Calculations on hexagonal LaRhP (space group P-6m2) with r2SCAN yield a unit-cell edge length a of 4.127 Å, a unit cell dimension c of 4.215 Å, a D_calc of 7.287 g/cc and a nearest-neighbor distance averaged over all atoms of 2.649 Å.
With PBEsol, we obtain for ScTiAg4 (space group P4/mmm) a theoretical electronic band gap of 0.00 eV.